First-principles data

crystal & space group & system & functional & remark & result & measured \\
\hline
Ti-Cr-Co compound TiCrCo$_{4}$ & No. 216 & neutral Ti antisite on the Co site (Ti$_{Co}$), relative to the pure elements, supercell of 24 atoms & PBE & - & defect formation energy -0.16 eV & - \\
MgCdO$_{2}$ (magnesium cadmium oxide) & No. 123 & - & PW91 & - & computed smallest direct gap 1.923 eV & - \\
karrooite (MgTi2O5) & Cmcm & (001) surface, 5.0 Å film & PW91 & - & computed band gap 2.73 eV & bulk MgTi2O5 (pseudobrookite, Cmcm): band gap = 3.4 eV \\
WMoN$_{2}$ (tungsten molybdenum nitride) & No. 156 & neutral N vacancy (V$_{N}$) (next to 3 Mo and 1 W), relative to the pure elements, supercell of 36 atoms & r²SCAN & - & defect formation energy 1.36 eV & - \\
MoW$_{3}$S$_{4}$Se$_{4}$ & No. 156 & Bi at the S position (Bi$_{S}$) (site 3 of 4), on 1 of 12 sublattice sites & PBE & doubtful: it includes the strain energy of another functional's geometry & substitution energy 2.92 eV & - \\
Nb-Mo compound NbMo$_{2}$ & No. 69 & (100)-oriented surface, film thickness 8.0 Å & r²SCAN & - & density of states within about 0.2 eV of the Fermi level 0.966 states/eV per atom & - \\
B2 FeCo & No. 221 & Cu at the Co position (Cu$_{Co}$), on 1 of 16 sublattice sites & MACE-MPA-0 (machine-learned potential) & - & substitution energy 0.99 eV & - \\
ZrTiSi$_{2}$ (zirconium titanium silicide) & No. 31 & (010)-oriented surface, film thickness 6.8 Å & PBEsol & - & work function 2.74 eV & - \\
BaF₄Sn & No. 129 & 2D sheet, 2 layers & HSE06@PBE & - & computed smallest direct gap 4.385 eV & - \\
rutile GeO$_{2}$ & No. 136 & (001)-oriented surface, film thickness 8.7 Å & PBE+rVV10L & - & electron affinity 6.41 eV & - \\
B$_{2}$NP & No. 156 & (11$\bar{2}$0)-oriented surface, film thickness 8.6 Å & PBE & - & computed smallest direct gap 0.934 eV & - \\
MgZnO$_{2}$ (magnesium zinc oxide) & No. 166 & (11$\bar{2}$0)-oriented surface, film thickness 9.0 Å & PBE0@PBE & - & electron affinity 2.99 eV & - \\
MgO (magnesium oxide) & - & - & HSE06@PBE & - & computed band gap 6.63 eV & band gap = 7.8 eV (direct) \\
Cd$_{2}$MgPAs & No. 156 & (11$\bar{2}$0)-oriented surface, film thickness 4.2 Å & HSE06@PBE & - & computed smallest direct gap 1.515 eV & - \\
ZrMoN$_{2}$ (zirconium molybdenum nitride) & No. 174 & neutral Zr vacancy (V$_{Zr}$) (3-fold site), relative to the pure elements, supercell of 36 atoms & PET-OMat-S (machine-learned potential) & - & defect formation energy 3.51 eV & - \\
SiGe5N8 & Pm & Bi substituting for Ge (site 5 of 5), 1 in 10 & PBEsol & doubtful & net spin moment of the cell 0.157 μB; largest spin moment on one atom 0.026 μB & - \\
MgCu2-type W$_{2}$Zr & - & neutral W antisite on the Zr site (W$_{Zr}$), 24-atom supercell & PW91 & - & density of states within about 0.4 eV of the Fermi level 0.503 states/eV per atom & - \\
Hf$_{3}$Ge$_{2}$ (hafnium germanide) & No. 127 & - & PBEsol & - & density of states within about 0.4 eV of the Fermi level 0.637 states/eV per atom & - \\
VGe$_{2}$Sb & No. 160 & - & PET-MAD-S 1.6 (machine-learned potential) & - & volume 19.8 Å³/atom & - \\
AlMn$_{2}$B$_{2}$ MAB phase & - & Mo at the Mn position (Mo$_{Mn}$), dopant: Mo, 10% & PBEsol & - & density of states within about 0.4 eV of the Fermi level 0.595 states/eV per atom; spin polarisation near the Fermi level 16.48 %; net spin moment of the cell 2.988 μB; largest spin moment on one atom 0.497 μB & - \\
2H-WS2 & P63/mmc & - & HSE06@PBE & - & computed band gap 1.47 eV & band gap = 1.35 eV (indirect, bulk) \\
Hf$_{4}$ZrTiN$_{6}$ (hafnium zirconium titanium nitride) & No. 8 & - & SevenNet-l3i5 (machine-learned potential) & - & bulk modulus 258 GPa & - \\
MoSi2-type AlAu$_{2}$ & No. 139 & (001)-oriented surface, film thickness 8.7 Å & PBEsol & - & work function 4.81 eV & - \\
HfZrS$_{4}$ (hafnium zirconium sulfide) & No. 119 & - & MACE-MPA-0 (machine-learned potential) & - & energy of formation -1.43 eV/atom & - \\